Task: estimate the r²SCAN+rVV10 result for the (001) facet of B1 SY (16.6 Å thick film).
Answer: near-Fermi-level density of states (DOS, window half-width ≈ 0.2 eV) 0.389 states/eV per atom